DFT results

Calculations on the first intermediate in the aqueous cleavage of the Si-O bond of Si(OH)3-OH by water (helped by HF) (3 further explicit waters, etchant at 1 mol/L, associative path; at this point: adduct) with B3LYP-D4/C-PCM yield a Si-O distance (bond to the leaving group) of 1.662 Å.

With RPBE//rev-vdW-DF2, we obtain for MoCl4* → MoCl3* + Cl* on Mo(321) already carrying 5.4 × 10¹⁴ Al adatoms/cm² (1.11 nm² cell) (remark: it may split as it lands) an activation barrier from the adsorbed reactant of 0.12 eV.

Calculations on Cd-doped wurtzite ZnS with Cd on 16.7% of cation sites (stress-free, one quasi-random Zn40Cd8S48 cell, single domain) with DFT-PBEsol (remark: not checked against measurements) yield an elastic constant C11 of 117 GPa, an elastic constant C12 of 58 GPa, an elastic constant C13 of 47 GPa, an elastic constant C33 of 137 GPa and an elastic constant C44 of 26 GPa.

Calculations on a loss peak (mostly the O-H stretch of weakly hydrogen-bonded OH bonded to Si; the higher in wavenumber of 2 such) in the infrared difference spectrum (after less before, reacting groups only, field normal to the surface, 20 cm-1 line width) of the step O-HfI3* + H2O → O-HfI2(OH)* + HI (earlier: HfI4 binds at O-H and loses I as HI) on (101)-oriented alpha-cristobalite SiO2 with 4.9 Q3 Si-OH surface sites per nm² (1.6 nm² cell) with r²SCAN+rVV10 (remark: not checked against measurements; the product may have lower forms) yield an infrared intensity lost (per cell, as that of one line of the same height) of 2.4 km/mol.